Simulation summary

At the r²SCAN+rVV10 level, PbSe2 [I4/mcm, No. 140] (remark: has imaginary modes) shows a most imaginary phonon frequency of -20 cm-1. According to r²SCAN+rVV10, CsCaPS4 [P21/m] (remark: has imaginary modes) has a most imaginary phonon frequency of -59 cm-1, a highest phonon frequency of 602 cm-1 and a highest longitudinal phonon frequency at gamma of 602 cm-1. According to r²SCAN+rVV10, Sb2TeS2 [R-3m, No. 166] (remark: has imaginary modes) has a most imaginary phonon frequency of -64 cm-1 and a highest phonon frequency of 261 cm-1. According to r2SCAN, T-La2CuO4 [I4/mmm, No. 139] (remark: has imaginary modes) has a most imaginary phonon frequency of -97 cm-1, a highest phonon frequency of 720 cm-1 and a highest longitudinal phonon frequency at gamma of 720 cm-1.